{"compound": "PtNi4Rh3Ag", "space_group": "No. 8", "method": "HSE06", "remark": "doubtful: the cell isn't fully relaxed", "ΔE_f [eV per atom]": -0.05}
{"compound": "Ir6Ti2B", "space_group": "No. 123", "system": "Ru on the Ir site (RuIr) (13-fold site), 1 in 24", "method": "r2SCAN+rVV10", "remark": "doubtful: it includes the strain energy of another functional's geometry", "substitution energy E_sub [eV]": 0.19}
{"compound": "In6AuPd5", "space_group": "No. 10", "system": "(001) slab, 14.0 Å film", "method": "r2SCAN", "DOS within ~0.2 eV of E_F [states/eV per atom]": 0.327}
{"compound": "CaZrCu2", "space_group": "P4/mmm", "method": "HSE06", "DOS within ~0.4 eV of E_F [states/eV per atom]": 0.686}